Calculated properties

Compound & Space group & Case & Method & Remark & Result \\
\hline
Ag2Bi2Cs3Rb & Pm & K on the Cs site (site 1 of 3), dopant: K, 16.7% & DFT-HSE06 & - & theoretical widest gap near the Fermi level 1.228 eV; theoretical gap between filled and empty levels 1.228 eV \\
Pt7Ru5 & Cm & Au on the Pt site (site 1 of 7), 1 of 21 replaced & HSE03 & - & density of states within about 0.4 eV of the Fermi level 0.805 states/eV per atom \\
Al2CuPt2Ti & P2/m & - & DFT-r2SCAN & - & volume 15.0 Å³ per atom \\
HfSSe3Sn & P3m1 & neutral S on the Se site (site 1 of 6), 36-atom cell, μi = μi(pure element) & r2SCAN+D3(BJ) & - & defect formation energy -0.25 eV \\
O2Sn & P-3m1 & 2D form, 1-layer & DFT (LDA) & doubtful & hole mass (harmonic mean over directions) 3.319 m_e \\
Fe2Co3Ga & P-3m1 & - & PBEsol+DMFT & - & largest lasting moment of a d shell in the paramagnet 2.544 μB; largest instantaneous moment of a d shell 2.766 μB \\
Ga2MgTe4 & R-3m & neutral Te on the Mg site, 28-atom cell, μi = μi(pure element) & r2SCAN+D3(BJ) & doubtful & defect formation energy 3.58 eV \\
AuKRbSb & Ama2 & neutral K on the Au site, 32 atoms/cell & DFT-PBEsol & - & theoretical widest gap near the Fermi level 0.490 eV; theoretical gap between filled and empty levels 0.490 eV \\
orthorhombic HgO & - & Co on the Hg site, 1 of 16 replaced & PBEsol+SOC & - & net spin moment of the cell 2.995 μB; largest spin moment on one atom 2.463 μB; largest orbital moment on one atom, in size 0.227 μB \\
In2IrO6 & Pnnm & (001) face, film thickness 17.4 Å & DFT-PBEsol & - & density of states within about 0.2 eV of the Fermi level 0.586 states/eV per atom \\
Sr2Zn6Ga3 & P-62m & (10-10) surface, 20.0 Å film & DFT-PBEsol & - & surface energy 0.77 J/m² \\
Rb2KOCl & Cmcm & (110) surface, 11.8 Å film & DFT-HSE06 & - & ionization potential 2.68 eV \\
Al2BGaN4 & I-4 & (100) face, film thickness 8.5 Å & DFT-HSE06 & doubtful: a missing or small moment may come from starting with too little spin, or none & electron affinity 5.70 eV \\
SrZrPdTe3 & P21/m & (010) surface, 4.1 Å film & DFT-HSE06 & - & theoretical band gap 1.48 eV \\
CaF5Ti & C2/c & - & DFT-PBEsol & - & largest spin moment on one atom 0.730 μB \\
ordered AgTe0.5S0.5 & Cmc21 & - & DFT-PBEsol & - & energy of formation 0.01 eV per atom \\
ordered Mg0.5Hg0.5Te & Pmn21 & (100) face, film thickness 11.5 Å & r2SCAN+rVV10+SOC & doubtful: it includes the strain energy of another functional's geometry & surface energy 0.36 J/m² \\
Ca2Na3O6Ta & Fddd & (001) face, film thickness 14.6 Å & PET-MAD-S 1.6 (machine-learned potential) & - & surface energy 1.13 J/m² \\
Pt3Ge2Si2 & P-1 & Sb substituting for Ge, 1 in 10 & DFT-PBEsol & - & density of states within about 0.4 eV of the Fermi level 0.300 states/eV per atom \\
AgPt5 & Cmmm & - & vdW-DF-C09 & - & density of states within about 0.2 eV of the Fermi level 1.150 states/eV per atom \\
CoPdSi4 & R-3m & (11-20) surface, 5.8 Å film & optB88-vdW & doubtful: it includes the strain energy of another functional's geometry & surface energy 1.46 J/m² \\
MoV6 & R-3 & (11-20) face, film thickness 16.7 Å & r2SCAN+SOC & - & theoretical band gap 0.00 eV \\
BrINbSe2 & P-1 & S on the I site, 1 of 6 replaced & HSE06+D3(BJ) & - & substitution energy 1.14 eV \\
IrLaZn & P-6m2 & (11-20) face, film thickness 6.5 Å & GAM & - & density of states within about 0.2 eV of the Fermi level 0.445 states/eV per atom \\